Computed values

Crystal & Symmetry & System & Functional & Remark & Highest phonon wavenumber at q = 0 (without LO–TO splitting) [cm⁻¹] \\
\hline
Zn2GeTe4 & I-42m, No. 121 & uniaxially strained by +0.75% along [100] & DFT-PBEsol & without LO-TO splitting & 220 \\
Sr2N2Cl & C2/c & on the lattice of Ba2N2Cl & PET-OMAD-S (machine-learned potential) & without LO-TO splitting & 1222 \\
AlScIn2N4 & C2/m, No. 12 & - & DFT-PBEsol & without LO-TO splitting & 618 \\
ordered Ge0.125Si0.875 & Cm, No. 8 & - & PBEsol+SOC & without LO-TO splitting & 501 \\
SrSbBiO6 & P312, No. 149 & - & DFT-r2SCAN & without LO-TO splitting & 643 \\
Mg3Be3Se4Te2 & P3m1, No. 156 & - & DFT-r2SCAN & without LO-TO splitting & 540 \\
CuAl2-type CuIn2 & - & - & PET-OMat-S (machine-learned potential) & without LO-TO splitting & 160 \\
Ca4Nb2S9 & P63/m, No. 176 & - & MACE-MPA-0 (machine-learned potential) & without LO-TO splitting & 407 \\
MgIn2SnAs4 & I-42m, No. 121 & at p = 0.5 GPa & DFT-PBEsol & without LO-TO splitting & 292 \\
ZnScAsSe & R3m, No. 160 & - & DFT-r2SCAN & without LO-TO splitting & 274 \\
CoNiSn4 & R-3m, No. 166 & - & PET-OMat-S (machine-learned potential) & without LO-TO splitting & 181 \\
In2AlN2Sb & P3m1, No. 156 & - & DFT-r2SCAN & without LO-TO splitting & 604 \\